Computed values

compound  symmetry  system  functional  remark  result
ordered Hf<sub>0.5</sub>Zr<sub>0.5</sub>O<sub>2</sub>  Pc  tungsten-aluminum pair (W<sub>Hf</sub>–Al<sub>Zr</sub>), polar orthorhombic phase, Hf and Zr in alternate (001) planes, charge -3, spin 1, about C1 symmetry, nucleus: O with 1 Al at 1.83 Å, 1 W at 2.09 Å and 1 Zr at 2.12 Å, 2.09 Å from the atom with the most spin  PBEsol on HSE06 geometries  -  isotropic ¹⁷O hyperfine coupling a -4.26 MHz; axial ¹⁷O hyperfine coupling b (A∥ = a + 2b) -4.75 MHz; net spin on the atom (in its Voronoi cell) 0.117 electrons
monoclinic hafnia  -  titanium-tin pair (Ti<sub>Hf</sub>–Sn<sub>Hf</sub>), charge +1, spin 1/2, about C1 symmetry, nucleus: O with 1 Ti at 2.06 Å, 1 Hf at 2.23 Å and 1 Sn at 2.27 Å, with the most spin  HSE  -  isotropic ¹⁷O hyperfine coupling a -48.0 MHz; axial ¹⁷O hyperfine coupling b (A∥ = a + 2b) -123 MHz; quadrupole coupling eQVzz/h of ¹⁷O -13.6 MHz; field-gradient asymmetry η 0.22; net spin on the atom (in its Voronoi cell) 0.836 electrons; net s spin on the atom (in its PAW sphere) 0.012 electrons
β-gallium(III) oxide  C2/m  iron-calcium pair (Fe<sub>Ga</sub>–Ca<sub>Ga</sub>), charge -1, spin 5/2, on the Ga site with 6 O at a mean 2.00 Å and the Ga site with 6 O at a mean 2.00 Å, about C1 symmetry, nucleus: O with 1 Ga at 1.80 Å, 1 Fe at 1.88 Å and 1 Ca at 2.21 Å, 1.88 Å from the atom with the most spin  PBEsol on HSE06 geometries  -  isotropic ¹⁷O hyperfine coupling a -14.9 MHz; axial ¹⁷O hyperfine coupling b (A∥ = a + 2b) -1.31 MHz; quadrupole coupling eQVzz/h of ¹⁷O -4.06 MHz; net spin on the atom (in its Voronoi cell) 0.245 electrons
rutile germania  -  copper on the germanium site (Cu<sub>Ge</sub>), charge +1, spin 2, about C2v symmetry, nucleus: O with 2 Ge at 1.83 to 1.87 Å and 1 Cu at 1.90 Å, 1.9 Å from the atom with the most spin, mean of 2 alike  DD-PBE0 on HSE06 geometries  -  isotropic ¹⁷O hyperfine coupling a -16.7 MHz; axial ¹⁷O hyperfine coupling b (A∥ = a + 2b) -7.40 MHz; quadrupole coupling eQVzz/h of ¹⁷O 8.77 MHz; net spin on the atom (in its Voronoi cell) 0.167 electrons
θ-Al2O3  C2/m  N on O's site next to Si on Al's site, charge +1, spin 1/2, on the Al site with 4 O at a mean 1.77 Å and the O site with 3 Al at a mean 1.79 Å, about C1 symmetry, nucleus: O with 3 Al at 1.76 to 1.88 Å, 2.73 Å from the atom with the most spin  PBEsol on HSE06 geometries  -  isotropic ¹⁷O hyperfine coupling a -0.81 MHz; axial ¹⁷O hyperfine coupling b (A∥ = a + 2b) -4.15 MHz; quadrupole coupling eQVzz/h of ¹⁷O 2.60 MHz; net spin on the atom (in its Voronoi cell) 0.023 electrons
anatase TiO2  I41/amd  Zn on Ti's site, charge -1, spin 1/2, about C2v symmetry, nucleus: O with 3 Ti at 1.92 to 1.99 Å, 2.7 Å from the atom with the most spin, mean of 4 alike  PBEsol on HSE06 geometries  this charge is never the stable one  isotropic ¹⁷O hyperfine coupling a -7.54 MHz; axial ¹⁷O hyperfine coupling b (A∥ = a + 2b) -10.1 MHz; quadrupole coupling eQVzz/h of ¹⁷O -1.09 MHz; net spin on the atom (in its Voronoi cell) 0.064 electrons
monoclinic zirconium dioxide  -  gold on the zirconium site (Au<sub>Zr</sub>), charge -2, spin 1/2, about C1 symmetry, nucleus: O with 2 Zr at 1.98 to 2.12 Å and 1 Au at 2.06 Å, 2.06 Å from the atom with the most spin  HSE  -  isotropic ¹⁷O hyperfine coupling a -60.4 MHz; axial ¹⁷O hyperfine coupling b (A∥ = a + 2b) -14.6 MHz; quadrupole coupling eQVzz/h of ¹⁷O -4.10 MHz; field-gradient asymmetry η 0.29; net spin on the atom (in its Voronoi cell) 0.090 electrons; net s spin on the atom (in its PAW sphere) 0.007 electrons
alpha-quartz silicon dioxide  -  hafnium-arsenic pair (Hf<sub>Si</sub>–As<sub>Si</sub>), charge 0, spin 1/2, about C1 symmetry, nucleus: O with 1 Si at 1.63 Å, 1 As at 1.86 Å and 1 Hf at 2.84 Å, 1.86 Å from the atom with the most spin  DD-PBE0 on HSE06 geometries  this charge is never the stable one  isotropic ¹⁷O hyperfine coupling a -137 MHz; axial ¹⁷O hyperfine coupling b (A∥ = a + 2b) -39.5 MHz; quadrupole coupling eQVzz/h of ¹⁷O -5.96 MHz; net spin on the atom (in its Voronoi cell) 0.228 electrons
A-lanthana  -  oxygen-aluminum pair (O<sub>i</sub>–Al<sub>La</sub>), charge +1, spin 1/2, about C1 symmetry, nucleus: O with 4 La at 2.36 to 2.41 Å and 1 O at 2.71 Å, 2.71 Å from the atom with the most spin  HSE  -  isotropic ¹⁷O hyperfine coupling a -6.56 MHz; axial ¹⁷O hyperfine coupling b (A∥ = a + 2b) -6.02 MHz; quadrupole coupling eQVzz/h of ¹⁷O -0.35 MHz; field-gradient asymmetry η 0.73; net spin on the atom (in its Voronoi cell) 0.033 electrons; net s spin on the atom (in its PAW sphere) 0.001 electrons
hafnon (hafnium orthosilicate)  -  fluorine-boron pair (F<sub>O</sub>–B<sub>Si</sub>), charge +1, spin 1/2, about Cs symmetry, nucleus: O with 1 Si at 1.63 Å and 2 Hf at 2.09 to 2.34 Å, 2.85 Å from the atom with the most spin, mean of 2 alike  DD-PBE0 on HSE06 geometries  -  isotropic ¹⁷O hyperfine coupling a -3.41 MHz; axial ¹⁷O hyperfine coupling b (A∥ = a + 2b) -3.46 MHz; net spin on the atom (in its Voronoi cell) 0.017 electrons
C-type yttria  -  germanium-germanium pair (Ge<sub>Y</sub>–Ge<sub>Y</sub>), charge +1, spin 1/2, on the Y site with 6 O at a mean 2.28 Å and the Y site with 6 O at a mean 2.28 Å, about C1 symmetry, nucleus: O with 3 Y at 2.17 to 2.23 Å, 2.59 Å from the atom with the most spin  DD-PBE0 on HSE06 geometries  this charge is never the stable one  isotropic ¹⁷O hyperfine coupling a -40.2 MHz; axial ¹⁷O hyperfine coupling b (A∥ = a + 2b) -9.49 MHz; quadrupole coupling eQVzz/h of ¹⁷O -1.84 MHz; net spin on the atom (in its Voronoi cell) 0.072 electrons
magnesia  -  scandium-lithium pair (Sc<sub>Mg</sub>–Li<sub>Mg</sub>), charge +1, spin 1/2, about Cs symmetry, nucleus: O with 5 Mg at 2.06 to 2.11 Å and 1 Li at 2.07 Å, 2.99 Å from the atom with the most spin, mean of 2 alike  PBEsol on HSE06 geometries  HSE06, which gave the structure, may spread the hole too far  isotropic ¹⁷O hyperfine coupling a -2.22 MHz; axial ¹⁷O hyperfine coupling b (A∥ = a + 2b) -9.65 MHz; quadrupole coupling eQVzz/h of ¹⁷O -1.14 MHz; net spin on the atom (in its Voronoi cell) 0.063 electrons